DFT results

compound & space group & case & functional & remark & substitution energy [eV] \\
\hline
titanium silicide (Ti$_{5}$Si) & Cmmm & titanium-site molybdenum (site 1 of 3), 1 of 30 replaced & WC & doubtful: it includes the strain energy of another functional's geometry & 0.18 \\
intermetallic Mo$_{3}$Pt$_{2}$Cu$_{3}$ & P-4m2 & platinum-site iridium (next to 8 Cu and 4 Mo), 1 of 8 replaced & r²SCAN+SOC & doubtful: it includes the strain energy of another functional's geometry & 0.41 \\
AuTi$_{4}$AsN$_{2}$ & P-6m2 & arsenic-site tin, 1 of 4 replaced & PET-OMAD-S (machine-learned potential) & - & 1.30 \\
cobalt nickel silicide (Co$_{3}$NiSi$_{8}$) & P4/mmm & cobalt-site aluminum (site 1 of 2), 1 of 12 replaced & r²SCAN & - & 2.90 \\
InAlSb2 & R3m & Pb substituting for In, under -1% of biaxial strain in the (0001) plane ({111} on the underlying cubic axes), 1 in 7 & DFT-LDA & doubtful & 0.76 \\
strontium bismuth arsenide (Sr$_{5}$BiAs$_{2}$) & Fmmm & arsenic-site germanium, 1 of 8 replaced & MACE-MPA-0 (machine-learned potential) & - & 1.56 \\
intermetallic FeAl$_{5}$ & I4/mcm & aluminum-site mercury (2-fold site), 1 of 40 replaced & vdW-DF2 & doubtful: it includes the strain energy of another functional's geometry & 1.30 \\
lithium tin bismuth selenide (LiSn$_{2}$BiSe$_{4}$) & P2/m & bismuth-site zinc, 1 of 4 replaced & PET-OMAD-S (machine-learned potential) & - & 0.06 \\
15R-SiC & - & silicon-site iridium (site 2 of 5), 1 of 20 replaced & r²SCAN+D3(BJ)-ATM & - & 4.83 \\
intermetallic Ti$_{3}$Rh$_{2}$In$_{3}$ & P-62m & titanium-site niobium, 1 of 9 replaced & r²SCAN & - & 0.84 \\
ordered Sn$_{0.25}$Si$_{0.75}$ & P3m1 & silicon-site arsenic (site 3 of 9), 1 of 27 replaced & DFT-LDA & doubtful: it includes the strain energy of another functional's geometry & 0.07 \\
ordered Ge$_{1.5}$Si$_{1.5}$N$_{4}$ & R3 & germanium-site gallium, 1 of 6 replaced & GGA-PBEsol & - & 0.78 \\
cubic perovskite NbBaO$_{3}$ & Pm-3m & niobium-site tungsten, 1 of 7 replaced & HSE & - & 2.82 \\
ordered In$_{0.75}$Ga$_{0.25}$Se & P-6m2 & selenium-site sulfur (site 1 of 4), 1 of 24 replaced & HSE06+D3(BJ) & doubtful: it includes the strain energy of another functional's geometry & -0.15 \\
cubic SrTiO3 & Pm-3m & Bi substituting for Sr, 1 in 8 & rSCAN & doubtful: it includes the strain energy of another functional's geometry & 6.29 \\
intermetallic CoAuSn$_{6}$ & R-3 & cobalt-site nickel, 1 of 4 replaced & r²SCAN-L & doubtful: it includes the strain energy of another functional's geometry & -0.60 \\
CdI2-type ZrTe$_{2}$ & - & zirconium-site yttrium, 1 of 9 replaced & rev-vdW-DF2 & - & -0.58 \\
BaMg2Ge2 & I4/mmm & Li substituting for Mg, 1 in 10 & PET-OMat-S (machine-learned potential) & - & -0.15 \\
hafnium rhodium zinc silicide (HfRh$_{4}$Zn$_{2}$Si) & P4/mmm & silicon-site aluminum, 1 of 4 replaced & HSE & - & -0.76 \\
D022 Pd$_{3}$Nb & - & niobium-site lead, 1 of 9 replaced & rev-vdW-DF2 & doubtful: it includes the strain energy of another functional's geometry & 1.47 \\
intermetallic TiRhCo$_{2}$ & P4/mmm & rhodium-site iridium, 1 of 8 replaced & r²SCAN & doubtful: a missing or small moment may come from starting with too little spin, or none & -0.32 \\
intermetallic PtZn$_{3}$ & Pmmn & platinum-site gold, 1 of 8 replaced & r²SCAN & - & 1.03 \\
strontium titanium iron oxide (Sr$_{3}$TiFe$_{2}$O$_{9}$) & P-3m1 & iron-site nickel, 1 of 6 replaced & GGA-PBEsol & - & 1.86 \\
intermetallic FePt$_{2}$Ni & P4/mmm & nickel-site cadmium, 1 of 8 replaced & PET-OMat-S (machine-learned potential) & - & 0.52 \\
intermetallic TaVFe$_{4}$ & F-43m & iron-site manganese, 1 of 16 replaced & PET-OMat-S (machine-learned potential) & - & -0.04 \\
TiCoSi & P31m & Lu substituting for Ti, 1 in 9 & DFT-LDA & doubtful: it includes the strain energy of another functional's geometry & 0.76 \\
MgCo & Fd-3m & Mn substituting for Co (site 1 of 2), 1 in 12 & GGA-PBEsol & doubtful & -0.18 \\
copper oxide (CuO) & P4$_{2}$/mmc & copper-site tin, 1 of 16 replaced & vdW-DF & doubtful: it includes the strain energy of another functional's geometry & -0.26 \\
titanium rhodium arsenide (TiRhAs) & P31m & titanium-site manganese, 1 of 9 replaced & r²SCAN & - & 1.39 \\
intermetallic Ta$_{5}$Ru$_{3}$ & P4/mmm & tantalum-site niobium (site 3 of 3), 1 of 20 replaced & GGA-PBEsol & - & 0.13 \\
GaIn$_{6}$P$_{3}$As$_{4}$ & R3m & arsenic-site tellurium (site 4 of 4), 1 of 16 replaced & GGA-PBEsol & doubtful & 0.34 \\
Nb3MoAl2C2 & P3m1 & Cr substituting for Nb (site 1 of 3), 1 in 12 & HSE & - & 2.63 \\